First-principles data

When GeSn6C (space group R3m) is calculated with MACE-MPA-0 (machine-learned potential), the min. optical phonon freq. at Γ (imag. as negative) is 20.51 cm-1.
We ran MACE-MPA-0 (machine-learned potential) on Pb3Hg2Se2Te3 (space group Immm) and found that its min. optical phonon freq. at Γ (imag. as negative) is -64.07 cm-1.